DFT results

Formula; Symmetry; Functional; Shear modulus of elasticity [GPa]; E [GPa]
Ba-Pt compound BaPt5; #191; DFT (r2SCAN); 67; 177
Pt-Al compound Pt5Al; #189; DFT (r2SCAN); 54; 151
Gd-Dy-Ni compound GdDy3Ni4; #6; DFT (r2SCAN); 20; 56
La-Sm-Ni compound La3SmNi4; #25; DFT (r2SCAN); 15; 41
ZrPtBa3Se2S4; #9; DFT (r2SCAN); 22; 56
SnSr3SeS3; #221; DFT (r2SCAN); 31; 78
Ca2YbCd2As2Se2; R-3m; DFT (r2SCAN); 35; 86
Nb-Ru-Pt compound Nb4RuPt3; #139; DFT (r2SCAN); 107; 281